{"compound": "SrLa5In6", "space_group": "Immm", "system": "(123) surface", "method": "DFT (r2SCAN)", "work function Φ [eV]": 3.27}
{"compound": "Hf4TiC5", "space_group": "I4/m", "system": "(310) surface", "method": "DFT (r2SCAN)", "surface formation energy [J m-2]": 1.83}